First-principles data

## Ra₅Ga₆O₁₄ in Cmc2₁
r2SCAN, harmonic results
lowest optical phonon at Γ (negative if imaginary) by r2SCAN: -7 cm⁻¹
highest phonon at Γ without the LO shift by r2SCAN: 739 cm⁻¹
lowest phonon among the waves that double the cell (negative if imaginary) by r2SCAN: 4 cm⁻¹
top of the phonon spectrum by r2SCAN: 745 cm⁻¹

## Ta₈Fe in I4/mmm, (301) slab
DFT (r2SCAN) results
surface energy: 2.58 J/m2